First-principles data

TiMo2RuN4 (space group P-3m1, trigonal), (11-20) slab, 4.3 Å thick film by PBEsol → work function Φ 3.99 eV
PdIrTe3 (space group Cmc2_1, orthorhombic), (0 1 0) slab, 10.4 Å thick film by LDA → work function Φ 5.01 eV
Ti2CrIr (space group Fm-3m), (110) surface, 6.4 Å film by PBEsol → work function Φ 4.55 eV
Tc2P3 (space group C2/m, monoclinic), (1 0 0) slab, 5.1 Å thick film by vdW-DF2 → work function Φ 5.17 eV
La2SnSe, (010) film, ca. 12 Å thick, in the ordered crystal's own setting, outermost La sites occupied by Y by PBEsol → work function Φ 3.29 eV
PdAuAg4 (space group C2/m, monoclinic), (1 0 0) slab, 17.0 Å thick film by PBEsol → work function Φ 4.36 eV
discandium carbide (Sc2C) (space group P-3m1, trigonal), (11-20) slab, 6.6 Å thick film by r2SCAN → work function Φ 2.98 eV
TiV3 (space group Cmcm, orthorhombic), (0 0 1) slab, 10.5 Å thick film by vdW-DF-C09 → work function Φ 4.08 eV
MnAsS4, Si-on-As substitution in a sheet, 1 out of 6 by HSE06 → work function Φ 5.76 eV
Ti2ZrMoC4 (space group R3m), (11-20) surface, 7.8 Å film by BEEF-vdW → work function Φ 3.94 eV
LaPd2Ga (space group P6_3/mmc, hexagonal), (10-10) slab, 7.6 Å thick film by vdW-DF3-opt1 → work function Φ 3.64 eV
Pd3NiSe8 (space group C2/m, monoclinic), sheet, 2-layer-thick film by rVV10 → work function Φ 5.23 eV
MoVS4, I-on-S substitution (next to 2 Mo and 1 V) in a sheet, 1 out of 24 by r²SCAN+SOC (remark: doubtful) → work function Φ 5.71 eV
YScIr (space group Pnma, orthorhombic), (0 0 1) slab, 12.8 Å thick film by HSEsol → work function Φ 2.99 eV
LaIrAl3, (100) film, thickness ≈ 9 Å, In substituted for the outermost Al by HISS+SOC → work function Φ 3.97 eV
InAlBSb3 (space group Cm, monoclinic), (0 1 0) slab, 6.2 Å thick film by PBEsol → work function Φ 4.76 eV
Sr2AlO4 (space group I4/mmm, tetragonal), (0 0 1) slab, 6.2 Å thick film by PBEsol → work function Φ 4.18 eV
Mg2YNi, (001) film, ~12 Å thick, indexed on the ordered crystal's axes by v2-sregTM → work function Φ 3.30 eV
HfCo6Zn5 (space group Cmmm, orthorhombic), (0 1 0) slab, 6.1 Å thick film by BEEF-vdW → work function Φ 4.83 eV
GaAl5 (space group P-6m2, hexagonal), (11-20) slab, 8.5 Å thick film by HSE06 → work function Φ 4.04 eV
Y2SbTe (space group P4/mmm), (110) surface, 18.3 Å film by HISS+SOC (remark: doubtful) → work function Φ 3.13 eV
SrMg2In6 (space group Immm, orthorhombic), (1 0 0) slab, 4.4 Å thick film by r2SCAN → work function Φ 3.47 eV
Mg8La, (110) film, thickness ≈ 14 Å, indexed as {100} in the underlying cubic cell by r2SCAN → work function Φ 3.44 eV
SrNi4Sn2, (101) film, approximately 8 Å thick by HISS → work function Φ 3.73 eV